Computed values

[r2SCAN+rVV10 shifted to the HSE06 gap] BaLi₂Se₄Si (I4̄2m): refractive index in the long-wavelength limit = 2.25, optical dielectric constant = 5.06, refractive index at 589 nm = 2.35, optical anisotropy Δn in the long-wavelength limit = 0.015, Δn at 589 nm = 0.019, Abbe number = 17
[r2SCAN+rVV10 shifted to the HSE06 gap] C11H14OS (P-1): refractive index in the long-wavelength limit = 1.76, optical dielectric constant = 3.08, refractive index at 589 nm = 1.80, optical anisotropy Δn in the long-wavelength limit = 0.314, Δn at 589 nm = 0.361, Abbe number = 24
[r2SCAN+rVV10 shifted to the HSE06 gap] C₁₆H₂₀AuN₄NaO₄S₆ (P1̄): refractive index in the long-wavelength limit = 2.08, optical dielectric constant = 4.32, refractive index at 589 nm = 2.73, optical anisotropy Δn in the long-wavelength limit = 0.931, Δn at 589 nm = 2.244, threshold energy for direct absorption of 1 per micrometer = 2.17 eV
[r2SCAN shifted to the HSE06 gap] sodium copper scandium selenide (NaCuSc₂Se₄) (Cmcm): refractive index in the long-wavelength limit = 2.78, optical dielectric constant = 7.75, refractive index at 589 nm = 3.22, optical anisotropy Δn in the long-wavelength limit = 0.125, Δn at 589 nm = 0.120, threshold energy for direct absorption of 1 per micrometer = 1.91 eV
[r2SCAN+rVV10 shifted to the HSE06 gap] Ba₃SeTe₂ (Immm): refractive index in the long-wavelength limit = 2.29, optical dielectric constant = 5.25, refractive index at 589 nm = 2.48, optical anisotropy Δn in the long-wavelength limit = 0.005, Δn at 589 nm = 0.007, threshold energy for direct absorption of 1 per micrometer = 2.71 eV
[r2SCAN+rVV10 shifted to the HSE06 gap] C12H12BN8Tl (P-1): refractive index in the long-wavelength limit = 1.79, optical dielectric constant = 3.20, refractive index at 589 nm = 1.83, optical anisotropy Δn in the long-wavelength limit = 0.053, Δn at 589 nm = 0.058, Abbe number = 30
[r2SCAN shifted to the HSE06 gap] Sc(BF4)3 (P63/m): refractive index in the long-wavelength limit = 1.41, optical dielectric constant = 1.98, refractive index at 589 nm = 1.41, optical anisotropy Δn in the long-wavelength limit = 0.009, Δn at 589 nm = 0.010, Abbe number = 98
[r2SCAN+rVV10 shifted to the HSE06 gap] sodium palladium bromide (Na₂PdBr₆) (P2₁/c): refractive index in the long-wavelength limit = 2.53, optical dielectric constant = 6.42, refractive index at 589 nm = 4.10, optical anisotropy Δn in the long-wavelength limit = 0.057, Δn at 589 nm = 0.262, threshold energy for direct absorption of 1 per micrometer = 1.94 eV
[r2SCAN+rVV10 shifted to the HSE06 gap] GdIPo (Pmmn): refractive index in the long-wavelength limit = 2.63, optical dielectric constant = 6.94, refractive index at 589 nm = 3.19, optical anisotropy Δn in the long-wavelength limit = 0.322, Δn at 589 nm = 0.788, threshold energy for direct absorption of 1 per micrometer = 2.08 eV
[r2SCAN shifted to the HSE06 gap+SOC] Ba₃Br₄F₄Pb (P4mm): refractive index in the long-wavelength limit = 1.90, optical dielectric constant = 3.59, refractive index at 589 nm = 1.94, optical anisotropy Δn in the long-wavelength limit = 0.032, Δn at 589 nm = 0.038, Abbe number = 25
[r2SCAN shifted to the HSE06 gap+SOC] Li₂O₄₀P₁₂Pb₉ (P1̄): refractive index in the long-wavelength limit = 1.84, optical dielectric constant = 3.40, refractive index at 589 nm = 1.88, optical anisotropy Δn in the long-wavelength limit = 0.018, Δn at 589 nm = 0.019, Abbe number = 35
[r2SCAN+rVV10 shifted to the HSE06 gap] K₈P₂Po (Immm): refractive index in the long-wavelength limit = 2.34, optical dielectric constant = 5.48, refractive index at 589 nm = 2.59, optical anisotropy Δn in the long-wavelength limit = 0.051, Δn at 589 nm = 0.186, threshold energy for direct absorption of 1 per micrometer = 1.29 eV
[r2SCAN+rVV10 shifted to the HSE06 gap] C13H10FNO (P21): refractive index in the long-wavelength limit = 1.83, optical dielectric constant = 3.35, refractive index at 589 nm = 1.90, optical anisotropy Δn in the long-wavelength limit = 0.246, Δn at 589 nm = 0.270, Abbe number = 16
[r2SCAN+rVV10 shifted to the HSE06 gap] Ba2OBr2 (Ibam): refractive index in the long-wavelength limit = 1.81, optical dielectric constant = 3.29, refractive index at 589 nm = 1.85, optical anisotropy Δn in the long-wavelength limit = 0.020, Δn at 589 nm = 0.021, Abbe number = 37
[r2SCAN+rVV10 shifted to the HSE06 gap] BrNRa₂ (R3̄m): refractive index in the long-wavelength limit = 2.24, optical dielectric constant = 5.04, refractive index at 589 nm = 2.43, optical anisotropy Δn in the long-wavelength limit = 0.022, Δn at 589 nm = 0.027, threshold energy for direct absorption of 1 per micrometer = 2.51 eV
[r2SCAN+rVV10 shifted to the HSE06 gap] C₁₁H₈Cl₂N₂OS (P1̄): refractive index in the long-wavelength limit = 1.83, optical dielectric constant = 3.34, refractive index at 589 nm = 1.88, optical anisotropy Δn in the long-wavelength limit = 0.262, Δn at 589 nm = 0.289, Abbe number = 23
[r2SCAN+U+rVV10 shifted to the HSE06 gap] lithium thallium iron chloride (LiTlFeCl₅) (C2/c): refractive index in the long-wavelength limit = 1.89, optical dielectric constant = 3.57, refractive index at 589 nm = 1.99, optical anisotropy Δn in the long-wavelength limit = 0.039, Δn at 589 nm = 0.050, threshold energy for direct absorption of 1 per micrometer = 2.72 eV
[r2SCAN+rVV10 shifted to the HSE06 gap] rubidium lanthanum erbium selenide (Rb₃La₂ErSe₆) (C2/m): refractive index in the long-wavelength limit = 2.24, optical dielectric constant = 5.01, refractive index at 589 nm = 2.38, optical anisotropy Δn in the long-wavelength limit = 0.113, Δn at 589 nm = 0.153, Abbe number = 11
[r2SCAN+rVV10 shifted to the HSE06 gap] C₃₂H₂₆N₂O₁₂ (P1̄): refractive index in the long-wavelength limit = 1.92, optical dielectric constant = 3.67, refractive index at 589 nm = 1.84, optical anisotropy Δn in the long-wavelength limit = 0.410, Δn at 589 nm = 1.014, threshold energy for direct absorption of 1 per micrometer = 1.64 eV
[r2SCAN shifted to the HSE06 gap+SOC] Ag2HgI4 (I-4): refractive index in the long-wavelength limit = 2.28, optical dielectric constant = 5.22, refractive index at 589 nm = 2.59, optical anisotropy Δn in the long-wavelength limit = 0.007, Δn at 589 nm = 0.025, threshold energy for direct absorption of 1 per micrometer = 2.01 eV
[r2SCAN shifted to the HSE06 gap] potassium zinc ruthenium fluoride (K₂Zn₃RuF₁₂) (R3̄m): refractive index in the long-wavelength limit = 1.49, optical dielectric constant = 2.21, refractive index at 589 nm = 1.51, optical anisotropy Δn in the long-wavelength limit = 0.004, Δn at 589 nm = 0.009, threshold energy for direct absorption of 1 per micrometer = 2.63 eV
[r2SCAN shifted to the HSE06 gap] α-NiS: refractive index in the long-wavelength limit = 3.46, optical dielectric constant = 12.0, refractive index at 589 nm = 4.12, optical anisotropy Δn in the long-wavelength limit = 0.095, Δn at 589 nm = 0.095, threshold energy for direct absorption of 1 per micrometer = 2.56 eV
[r2SCAN shifted to the HSE06 gap] NaBiCr2O8 (I-4m2): refractive index in the long-wavelength limit = 2.23, optical dielectric constant = 4.95, refractive index at 589 nm = 2.34, optical anisotropy Δn in the long-wavelength limit = 0.213, Δn at 589 nm = 0.253, Abbe number = 14
[r2SCAN+U+rVV10 shifted to the HSE06 gap] vanadium tungsten bromide (V₂WBr₁₂) (C2/m): refractive index in the long-wavelength limit = 2.44, optical dielectric constant = 5.97, refractive index at 589 nm = 3.29, optical anisotropy Δn in the long-wavelength limit = 0.123, Δn at 589 nm = 0.363, threshold energy for direct absorption of 1 per micrometer = 1.86 eV